Computed values

## Li2Ba3TaO6 in P-3m1
r²SCAN results
average Bader volume per Li atom: 3.6 Å³
average Bader volume per Ba atom: 31.4 Å³
average Bader volume per Ta atom: 8.8 Å³
average Bader volume per O atom: 15.9 Å³

## SrCoOsO₆ in #149
r2SCAN+U results
average Bader volume per Sr atom: 17.6 Å³
average Bader volume per Co atom: 7.0 Å³
average Bader volume per Os atom: 9.6 Å³
average Bader volume per O atom: 13.8 Å³

## UCu₄Ag in #216
r²SCAN results
average Bader volume per U atom: 19.7 Å³
average Bader volume per Cu atom: 13.3 Å³
average Bader volume per Ag atom: 18.3 Å³

## Ni₅PdS₈ in #216
r²SCAN results
average Bader volume per Ni atom: 10.0 Å³
average Bader volume per Pd atom: 18.6 Å³
average Bader volume per S atom: 18.5 Å³

## Na₂Cu₂B₁₂O₂₁ in #15
r2SCAN+U results
average Bader volume per Na atom: 9.3 Å³
average Bader volume per Cu atom: 10.1 Å³
average Bader volume per B atom: 1.4 Å³
average Bader volume per O atom: 14.8 Å³

## Rb₂MgSnS₄ in #82
r2SCAN+rVV10 results
average Bader volume per Rb atom: 28.5 Å³
average Bader volume per Mg atom: 6.6 Å³
average Bader volume per Sn atom: 18.6 Å³
average Bader volume per S atom: 37.2 Å³

## La₂AgZn in #225
r²SCAN results
average Bader volume per La atom: 25.4 Å³
average Bader volume per Ag atom: 30.3 Å³
average Bader volume per Zn atom: 28.0 Å³

## Ni₅AlAs₂ in #71
r²SCAN results
average Bader volume per Ni atom: 12.3 Å³
average Bader volume per Al atom: 7.1 Å³
average Bader volume per As atom: 15.9 Å³

## ScCo₂Sn₂ in #59
r²SCAN results
average Bader volume per Sc atom: 11.0 Å³
average Bader volume per Co atom: 16.0 Å³
average Bader volume per Sn atom: 22.5 Å³

## Ni₂CuAl in #123
r²SCAN results
average Bader volume per Ni atom: 13.6 Å³
average Bader volume per Cu atom: 12.1 Å³
average Bader volume per Al atom: 5.5 Å³

## Ti₆Fe₅Rh in #65
r²SCAN results
average Bader volume per Ti atom: 9.8 Å³
average Bader volume per Fe atom: 16.3 Å³
average Bader volume per Rh atom: 20.6 Å³

## RbLiAmO₃ in #63
r²SCAN results
average Bader volume per Rb atom: 25.7 Å³
average Bader volume per Li atom: 2.8 Å³
average Bader volume per Am atom: 16.7 Å³
average Bader volume per O atom: 16.8 Å³

## CrB₃ in #166
r²SCAN results
average Bader volume per Cr atom: 8.1 Å³
average Bader volume per B atom: 8.2 Å³

## La₂(HPO₃)₃·2H₂O in #2
r²SCAN results
average Bader volume per La atom: 17.9 Å³
average Bader volume per H atom: 5.8 Å³
average Bader volume per P atom: 3.7 Å³
average Bader volume per O atom: 16.2 Å³

## Ca₂ZnP₂ in #14
r²SCAN results
average Bader volume per Ca atom: 14.2 Å³
average Bader volume per Zn atom: 14.4 Å³
average Bader volume per P atom: 33.4 Å³

## KFe2Al3Si2O10(OH)2 in P1
r2SCAN+U results
average Bader volume per K atom: 20.6 Å³
average Bader volume per Fe atom: 9.5 Å³
average Bader volume per Al atom: 3.4 Å³
average Bader volume per H atom: 2.6 Å³
average Bader volume per Si atom: 2.8 Å³
average Bader volume per O atom: 15.8 Å³

## C₃₂H₂₀Co₂N₂O₈ in #12
r2SCAN+rVV10 results
average Bader volume per N atom: 13.7 Å³
average Bader volume per H atom: 6.2 Å³
average Bader volume per Co atom: 8.5 Å³
average Bader volume per C atom: 10.0 Å³
average Bader volume per O atom: 14.7 Å³

## V₂Ni₉Ag in #123
r²SCAN results
average Bader volume per V atom: 9.0 Å³
average Bader volume per Ni atom: 11.4 Å³
average Bader volume per Ag atom: 14.5 Å³

## Ti₂Nb₆Pt in #12
r²SCAN results
average Bader volume per Ti atom: 11.6 Å³
average Bader volume per Nb atom: 18.0 Å³
average Bader volume per Pt atom: 24.4 Å³

## ordered TiGe₀.₁₂₅Si₀.₈₇₅ in #2
r²SCAN results
average Bader volume per Ti atom: 10.7 Å³
average Bader volume per Ge atom: 19.8 Å³
average Bader volume per Si atom: 19.0 Å³

## RbKNaAs in #164
r2SCAN+rVV10 results
average Bader volume per Rb atom: 32.1 Å³
average Bader volume per K atom: 24.8 Å³
average Bader volume per Na atom: 13.7 Å³
average Bader volume per As atom: 62.8 Å³

## Cr₃MnIr₁₂ in #123
r²SCAN results
average Bader volume per Cr atom: 8.7 Å³
average Bader volume per Mn atom: 9.1 Å³
average Bader volume per Ir atom: 15.5 Å³

## PdCu₅Au₆ in #71
r²SCAN results
average Bader volume per Pd atom: 15.3 Å³
average Bader volume per Cu atom: 11.0 Å³
average Bader volume per Au atom: 17.9 Å³

## silica in #19
r²SCAN results
average Bader volume per Si atom: 2.7 Å³
average Bader volume per O atom: 19.0 Å³

## MgNb₂O₄ in #57
r²SCAN results
average Bader volume per Mg atom: 5.2 Å³
average Bader volume per Nb atom: 11.1 Å³
average Bader volume per O atom: 13.0 Å³

## Ti₂TaC₃ in #62
r²SCAN results
average Bader volume per Ti atom: 7.9 Å³
average Bader volume per Ta atom: 10.5 Å³
average Bader volume per C atom: 12.2 Å³

## GdCoOsSi₂ in #119
r²SCAN results
average Bader volume per Gd atom: 16.2 Å³
average Bader volume per Co atom: 13.4 Å³
average Bader volume per Os atom: 22.9 Å³
average Bader volume per Si atom: 13.4 Å³

## Ba₃Zn₉Al₂ in #71
r²SCAN results
average Bader volume per Ba atom: 27.5 Å³
average Bader volume per Zn atom: 22.7 Å³
average Bader volume per Al atom: 17.0 Å³

## Tl₂CrSnF₆ in #59
r2SCAN+U results
average Bader volume per Tl atom: 31.4 Å³
average Bader volume per Cr atom: 10.5 Å³
average Bader volume per Sn atom: 23.4 Å³
average Bader volume per F atom: 14.9 Å³

## SrPdZn₂Si in #44
r²SCAN results
average Bader volume per Sr atom: 18.3 Å³
average Bader volume per Pd atom: 22.4 Å³
average Bader volume per Zn atom: 17.6 Å³
average Bader volume per Si atom: 20.4 Å³

## Pb₂AuBr₆ in #14
r2SCAN+rVV10 results
average Bader volume per Pb atom: 24.6 Å³
average Bader volume per Au atom: 21.0 Å³
average Bader volume per Br atom: 33.2 Å³

## PdGeO₄ in #12
r2SCAN+rVV10 results
average Bader volume per Pd atom: 11.0 Å³
average Bader volume per Ge atom: 6.5 Å³
average Bader volume per O atom: 12.2 Å³